Simulation summary

When TaNbZnNi [No. 99] is calculated with HSE06, the D(E) averaged from about 0.2 eV below to about 0.2 eV above E_F is 0.663 states/eV per atom and the average electron speed at the Fermi level is 4.168 10⁵ m/s.
When Sr2Ir2GaGe [No. 99] is calculated with PET-OMAD-S (machine-learned potential) (remark: without LO-TO splitting), the maximum zone-center phonon frequency (no LO-TO splitting) is 226 cm^-1.
When NiO2 (nickel dioxide) [No. 186] (-0.75% biaxial strain in the (0001) plane) is calculated with HSE06+D3, the minimum optical phonon frequency ω_min at the Γ point (imaginary modes negative) is 18.46 cm^-1.
We ran HSE06 on LiLuNiSn [F-43m] (+1% biaxial strain in the (001) plane) and found that its calculated energy band gap is 0.47 eV.
When Ca4PbTe5 [No. 139] (+1.8% shear strain between [100] and [001]) is calculated with PBEsol, the energy difference ΔE with respect to the unstrained lattice is 0.519 meV/atom and the shear stress τ is 0.291 GPa.
When Mg2ScTaO6 [No. 146] (+0.75% biaxial strain in the (0001) plane) is calculated with r2SCAN, the unit cell dimension a is 5.240 Å, the unit-cell parameter c is 13.98 Å, the calculated density is 5.554 g/cc, the mean nearest-neighbor separation is 2.001 Å, the minimum first-shell distance around Ta is 1.939 Å and the distance from Ta to its farthest first-shell neighbor is 2.067 Å.
When Y2InGaN4 [No. 38] is calculated with r2SCAN+D3(BJ)-ATM, the ΔH_f is -0.93 eV/atom.
When Ti4TaPd3 [P4/mmm] is calculated with r2SCAN, the calculated energy band gap is 0.00 eV.
We ran mBJ on Na2YBiTe4 [No. 10] and found that its calculated energy band gap is 1.85 eV.
When SbAlB2P4 [No. 6] is calculated with r2SCAN, the average nearest-neighbor distance at the 4-coordinate Sb site is 2.541 Å.
We ran PBEsol+DMFT on Ti5MoN6 [No. 189] and found that its calculated energy band gap is 0.00 eV.
We ran r2SCAN+D3(BJ) on Sr2GeO4 (strontium orthogermanate) [No. 40] and found that its average electronic part of the relative permittivity is 3.171 and its static refractive index n(0) averaged over directions is 1.781.